a-GeSe2, reaction Se-Se + HCl → Se-Cl + H-Se of one molecule with one Se-Se bond, at one 2.44 Å bond picked as typical, with the attacked Se bonded to 1 Ge and 1 Se, and the leaving Se to 1 Ge and 1 Se at an angle of 93° to the bond, in the product / r²SCAN+rVV10 (remark: a learned potential made the glass) / distance d between the Se at the site of attack and the leaving Se: 3.97 Å / r(Se_attacked–Cl_molecule): 2.27 Å / distance d(Cl–H) between the molecule's Cl and the H being transferred: 2.85 Å / d(Se_leaving–H_transferred): 1.49 Å